Within MS2, SrCF in C2/m, No. 12 is found to have a me* of 0.87 m0.
Within r2SCAN, IrY₃ in Cmcm, No. 63 is found to have a maximum distance from Y to its first-shell neighbors of 2.907 angstrom.
Ti2ZnGa in P4/mmm (+1.2% biaxial strain in the (001) plane) was studied in rSCAN, where its electronic density of states near the Fermi level (within about 0.2 eV) equals 0.828 states/eV per atom, its ⟨vF⟩ equals 2.543 10⁵ m/s, its ΔE vs. the undeformed cell equals 1.296 meV atom⁻¹ and its average in-plane stress (σxx + σyy)/2 (tensile > 0) equals 1.087 GPa.
ordered Mg₀.₂₅Zn₀.₇₅S₀.₅Se₀.₅ in Pmm2, No. 25 was studied in PBEsol, where its arithmetic mean of the Voigt and Reuss shear moduli equals 25.95 GPa, its E_VRH equals 68.84 GPa, its Poisson's ratio from the Hill-averaged bulk and shear moduli equals 0.326, its vL (polycrystal) equals 4.863 km s⁻¹ and its polycrystalline transverse sound velocity equals 2.470 km s⁻¹.
Within SOGGA, InAg₆Ni₃Sb in Cm, No. 8 (-1% [010] uniaxial strain) is found to have a computed band gap Eg of 0.00 eV.
Within TPSS, TiHf₂SiO₈ in P2/m, No. 10 (remark: doubtful: it includes the strain energy of another functional's geometry) is found to have an enthalpy of formation of -3.14 eV per atom.
LuAg4 in I4/m was studied in r2SCAN, where its B0 equals 98 GPa.
ordered In₀.₇₅Al₀.₂₅P₀.₇₅As₀.₂₅ in P3m1, No. 156 (under biaxial strain of -1.5% in the (0001) plane) was studied in r2SCAN, where its hole effective mass (harmonic mean over directions) equals 0.225 m0, its ΔE vs. the undeformed cell equals 5.495 meV atom⁻¹ and its average in-plane stress (σxx + σyy)/2 (tensile > 0) equals -2.377 GPa.
YScO4 in Cm (+1% biaxial strain in the (001) plane, other dimensions held) was studied in PBEsol (remark: doubtful), where its me* equals 4.46 m0.
GaAu₃Mn in P2₁/m, No. 11 (nonmagnetic calculation) was studied in HSE06, where its electronic density of states near the Fermi level (within about 0.2 eV) equals 0.300 states/eV per atom and its energy referenced to the solution from a ferromagnetic initial guess equals 4112 meV per Mn atom.
Within HSE06, Al₂Zn₄Y₃ in C2/m, No. 12 is found to have an electronic density of states near the Fermi level (within about 0.2 eV) of 0.514 states/eV per atom.
Au7In2Ga2 in C2/m (at 5 GPa) was studied in HSE06, where its electronic density of states near the Fermi level (within about 0.4 eV) equals 0.235 states/eV per atom.
Al₄Ga₃P₆As in R3m, No. 160 was studied in HSE06, where its computed lowest direct bandgap equals 2.512 eV.
Fe5Ir in Cmmm was studied in PBEsol+DMFT, where its largest long-lived d-shell local moment in the paramagnetic state equals 2.066 Bohr magnetons and its maximum equal-time d-shell moment equals 2.492 Bohr magnetons.
Within vdW-DF-cx, an atomically thin sheet of BiInSnTe₄ (remark: doubtful) is found to have a valence band maximum below the vacuum level of 5.24 eV.
Within HSE06+D3, N in R-3c (at 0.5 GPa) (remark: doubtful: two programs disagree under rev-vdW-DF2) is found to have a lattice parameter c of 12.60 angstrom and a relative volume variation of -9.038 %.